Simulation summary

| Formula | Symmetry | System | Theory | Remark | Result |
|---|---|---|---|---|---|
| Mo deposition on an Mo(110) substrate by thermal ALD with sequential exposures to MoO$_2$F$_2$ and then Al(CH$_3$)$_3$ | - | doses: 10 Pa for 2 s then 100 Pa for 10 s, with 5 s purges | a mean-field microkinetic model on optB88-vdW//rev-vdW-DF2 (worse than guessing on published processes) | this model missed its lab check; saturation is unsure, as dense layers rebuild the surface; no growth of Mo, with solid C favoured; that may be false, as this functional puts deposition too far uphill | net Mo atom uptake per ALD cycle at 100 °C 0.00 atoms/nm²; net Mo atom uptake per ALD cycle at 200 °C 0.00 atoms/nm² |
| Y single atom on defective free-standing 1H-TaS$_2$ monolayer with one missing Ta atom | - | as adsorbed | rev-vdW-DF2 | the same calculation in r2SCAN+rVV10 missed its lab check | distance of the atom from the monolayer mid-plane 2.72 angstrom |
| cubic Ag | Fm$\bar{3}$m, No. 225 | free-standing [100] nanowire (d = 0.57 nm), longitudinal transport at 300 K, 6 atoms per period | RPBE on rescaled r²SCAN geometries | not checked against measurements; very sensitive to the Fermi level | conductance in the ballistic limit 2.25 G₀; Sharvin conductance per unit cross section G$_{Sh}$/A 0.656 ×10¹⁵ S/m²; conductance per unit cross section relative to bulk in the ballistic limit 0.798; conductivity ratio σ/σ$_{bulk}$ assuming equal, constant relaxation times 0.619 |
| a-In–Ga–Zn–O with cation ratio In:Ga:Zn = 5:1:6 | - | O atom (bonded to 2 In and 1 Ga at 1.84 to 2.14 Å), pristine, quenched model 4 | r2SCAN | such values missed their lab check; a learned potential made the glass | ¹⁷O quadrupolar coupling constant C_Q 4.81 MHz; asymmetry parameter of the nuclear quadrupole interaction 0.69 |
| gas-phase reaction Ir(MeCp)(chd) + H2O → Ir(OH)(chd) + MeCpH | - | chd: 1,3-cyclohexadiene | ωB97M(2)//PBE0-D3(BJ) | not checked against measurements | reaction enthalpy ΔH$_r$ at T = 298 K 212.0 kJ mol⁻¹ |
| a-In–Ga–Zn–O with cation ratio In:Ga:Zn = 4:2:3 | - | Zn atom (bonded to 3 O and 1 H; to 4 O without the defect; 1.94 Å from the defect) at an O vacancy holding two H (charge +2; as one H on metal and a hydroxyl; the missing O was bonded to 1 In, 1 Ga and 2 Zn; nearest metals Ga at 1.8 Å, Zn at 2.1 Å, In at 2.5 Å, Zn at 2.9 Å and Zn at 3.5 Å) | LAK on r²SCAN geometries | such values missed their lab check; a learned potential made the glass | ⁶⁷Zn quadrupolar coupling constant C_Q -39.0 MHz |
| SiH$_3$Cl* → SiH$_2$Cl* + H* on the Si-terminated tetragonal MoSi$_2$(112) surface | - | - | rev-vdW-DF2 | - | Si-H separation at the saddle point for the dissociating bond 1.61 angstrom; TS imaginary mode frequency with a frozen slab (absolute value) 90 cm⁻¹; q$_{ads}$(TS), net Bader charge -0.22 e; ZPE correction to E$_a$,fwd -0.07 eV |
| α-Al$_2$O$_3$(0001)-supported Rh_5 cluster (bare support) | - | minimum-energy configuration found, non-reacted with the surface | rev-vdW-DF2 | the same calculation in r2SCAN+rVV10 missed its lab check; the flat form isn't level | average adatom–adatom binding energy per atom of the cluster, isolated-adatom reference (positive = attractive) 1.66 eV; dissociation energy for loss of one atom as an isolated adatom 2.18 eV; E$_f$/atom, referenced to the bulk metal 2.15 eV; per-atom atomisation energy of the adsorbed cluster into gas-phase atoms, leaving the clean slab 3.96 eV; E_3 + E_2 − E$_N$ (adsorbed clusters, N the total number of atoms) 3.63 eV |